Simulation summary

[B3LYP] ordered In0.25Al0.75As (space group R3m, rhombohedral): computed band gap Eg = 2.1 eV
[GLLB-SC] InAl2N3 (space group P-3m1, trigonal), in the unit cell of GaAl2N3: computed band gap Eg = 5.5 eV